According to PET-OMat-S (machine-learned potential), Heusler LiAg2In (Fm-3m) has an enthalpy of formation of -0.24 eV atom⁻¹.